{"compound": "low-density amorphous structure of InGaZnO4 at 5.24 grams per cubic centimetre", "system": "In atom (bonded to 5 O; to 6 O without the defect; 2.49 Å from the defect) at an O vacancy holding one H (charge +1; as H on metal; the missing O was bonded to 2 In, 1 Ga and 1 Zn; nearest metals Ga at 1.8 Å, Zn at 2.0 Å, In at 2.5 Å, In at 3.1 Å and In at 3.7 Å)", "method": "DFT (r2SCAN)", "remark": "such values missed their lab check, which had only other elements; a learned potential made the glass", "C_Q (e²qQ/h) of ¹¹⁵In [MHz]": -279, "quadrupolar asymmetry parameter η_Q": 0.17}